zinc-blende GaAs (F-43m), Be on Ga's site next to a vacancy of As, charge +1, spin 1/2, about Cs symmetry, nucleus: As with 4 Ga at 2.45 to 2.47 Å, 2.45 Å from the atom with the most spin | PBEsol on HSE06 geometries (remark: this charge is never the stable one; the isotropic part lacks core polarization; in a test radical the isotropic part was over 25% off the all-electron value) | isotropic ⁷⁵As hyperfine coupling a 26.0 MHz | axial ⁷⁵As hyperfine coupling b (A∥ = a + 2b) 13.7 MHz